hexagonal La3Pt2NiIn3(10-10) surface (P-62m, No. 189), 19.7 Å slab by r²SCAN+rVV10 => electronic DOS in a window of about ±0.2 eV centered on the Fermi energy 0.773 states/eV per atom
cubic tin(IV) oxide (SnO2) (Fd-3m, No. 227), (001) facet, 11.2 Å slab by DFT-LDA => calculated electronic band gap 1.12 eV; vs experiment: bulk SnO2 (tetragonal, P42/mnm): band gap 3.6 eV
trigonal Ru2RhCo3 (P3m1, No. 156) by DFT (r2SCAN) => K0 254 GPa
orthorhombic Sr4Cu4BiSb3 (Imm2, No. 44) by DFT (PBEsol) => calculated electronic band gap 0.00 eV